At the DFT-PBE level, a (100) film of WMoSi4 (about 9 Å thick ({110} on the underlying tetragonal axes)) shows a lattice constant a of 4.558 Å, a lattice constant b of 7.870 Å, a mean distance to the nearest neighbour of 2.541 Å and a height between the outermost atoms of 6.883 Å.
According to DFT (r2SCAN), Sb substituting for Sn in chalcopyrite CdSnP2 in I-42d (1 in 8) has a lattice constant a of 5.949 Å, a lattice constant c of 11.63 Å, a mean distance from the doped site to its 4 nearest neighbours of 2.597 Å and a change in volume per atom of 0.876 %.
According to DFT-PBEsol, a Sr-on-Ba substitution in barium nitride Ba3N in P63/mcm, no. 193 (1 in 18) has a lattice constant a of 7.515 Å, a lattice constant c of 6.906 Å, a mean distance from the doped site to its 2 nearest neighbours of 2.574 Å and a change in volume per atom of -0.985 %.
According to r2SCAN+D3(BJ), a Bi-on-Se substitution (site 3 of 4) in ordered Hf0.5Zr0.25Ti0.25Se2 in P-3m1, no. 164 (3.12% Bi) has a lattice constant a of 3.702 Å, a lattice constant c of 24.83 Å, a mean distance from the doped site to its 3 nearest neighbours of 3.042 Å and a change in volume per atom of 0.637 %.
According to rev-vdW-DF2, an As-on-Se substitution (next to 3 Mo) in ordered W0.5Mo0.5SeTe in P3m1, no. 156 (1 in 8) has a lattice constant a of 3.428 Å, a lattice constant c of 13.42 Å, a mean distance from the doped site to its 3 nearest neighbours of 2.536 Å and a change in volume per atom of -0.695 %.
According to DFT-PBEsol, ordered W0.5Mo0.5O2 in Cmmm, no. 65 has a lattice constant a of 6.964 Å, a lattice constant b of 6.990 Å, a lattice constant c of 2.685 Å, a density of 8.734 g/cm³, a mean distance to the nearest neighbour of 1.963 Å and a shortest distance between two atoms of 1.950 Å.
At the DFT-PBEsol level, the strontium zirconium arsenide SrZrAs2 in R-3m, no. 166 shows a lattice constant a of 3.978 Å and a lattice constant c of 21.08 Å.
According to DFT-PBE, a Sb-on-S substitution in GeS in R3m, no. 160 (under -3% of biaxial strain in the (0001) plane, 25% Sb) has a lattice constant a of 3.684 Å, a mean distance from the doped site to its 3 nearest neighbours of 2.743 Å and a change in volume per atom of 12.23 %.